First-principles data

## Cs3Cd2SnF9 in P-3m1
r²SCAN results
electron DOS effective mass: 0.52 m_e
effective density of states for electrons at T = 300 K: 9.5e+18 cm⁻³
splitting between the lowest and second-lowest conduction bands: 1.44 eV
effective mass of holes: 1.6 m_e
hole density-of-states effective mass: 2.6 m_e
effective valence band density of states (300 K): 1e+20 cm⁻³